Q: What does PW6B95-D3(BJ)//ωB97X-D3(BJ) give for the gas-phase ligand exchange B(CH3)3 + SiH3N(CH3)2 → B(CH3)2(N(CH3)2) + SiH3CH3 (remark: not checked against measurements)?
A: The activation enthalpy at 298 K (from separated reactants, singlet path) is 80.5 kJ/mol.

Task: estimate the ωB97M-V//ωB97X-D3(BJ) result for the silylation channel of the gas-phase MoBr<sub>4</sub> + Si<sub>2</sub>Cl<sub>6</sub> reaction leading to Mo(SiCl<sub>3</sub>)Br<sub>3</sub> + SiBrCl<sub>3</sub> (remark: not checked against measurements).
Answer: activation enthalpy at 298 K (from separated reactants, triplet path) 171.8 kJ/mol

Q: What does PW6B95-D3(BJ)//ωB97X-D3(BJ) give for the gas-phase ligand exchange ZnCl2 + SiH(CH3)3 → ZnHCl + SiCl(CH3)3 (remark: not checked against measurements)?
A: The activation enthalpy at 298 K (from separated reactants, singlet path) is 72.0 kJ/mol.

Task: estimate the CCSD(T)//ωB97X-D3(BJ) result for the homogeneous gas reaction SiH<sub>2</sub>I<sub>2</sub> + SiHCl → SiH<sub>2</sub>ISiHClI (bond insertion) (remark: the same calculation in ωB97M-V missed its lab check on activation energies; its basis overbinds saddles with such heavy atoms, so the barrier is probably too low).
Answer: activation enthalpy at 298 K (from separated reactants, singlet path) -11.8 kJ/mol

Task: estimate the PBE0-D3(BJ)//ωB97X-D3(BJ) result for the gas-phase protolysis Pt(CH3)2(cod) + CH3CH2OH → Pt(CH3CH2O)(CH3)(cod) + CH4 (cod: 1,5-cyclooctadiene) (remark: the same calculation in ωB97M-V missed its lab check on activation energies).
Answer: activation enthalpy at 298 K (from separated reactants, singlet path) 112.7 kJ/mol

Q: What does r2SCAN-D4//ωB97X-D3(BJ) give for the gas-phase ligand-exchange reaction ReF<sub>6</sub> + SiH<sub>2</sub>Cl<sub>2</sub> → ReHF<sub>5</sub> + SiHCl<sub>2</sub>F (remark: not checked against measurements; strong spin-orbit coupling is left out)?
A: The activation enthalpy at 298 K (from separated reactants, doublet path) is 70.3 kJ/mol.

Task: estimate the PBE0-D3(BJ)//ωB97X-D3(BJ) result for the protolytic elimination of H<sub>2</sub> from GeH<sub>4</sub> + (CH<sub>3</sub>)<sub>3</sub>CNH<sub>2</sub> to form GeH<sub>3</sub>NHC(CH<sub>3</sub>)<sub>3</sub> in the gas phase (remark: the same calculation in ωB97M-V missed its lab check on activation energies).
Answer: activation enthalpy at 298 K (from separated reactants, singlet path) 180.1 kJ/mol

Task: estimate the ωB97M-V//ωB97X-D3(BJ) result for the gas-phase reaction HfCp2Cl2 + Si(NH2)4 → Hf(NH2)CpCl2 + Si(NH2)3(cyclo[CHCHCHCHCH]) (second reactant: a molecular model of an amino group; surface modeled: silicon nitride) (remark: not checked against measurements; the saddle lies below the separated products; another of the model's groups binds in the highest saddle, which may lie too low).
Answer: activation enthalpy at 298 K (from separated reactants, singlet path) 110.6 kJ/mol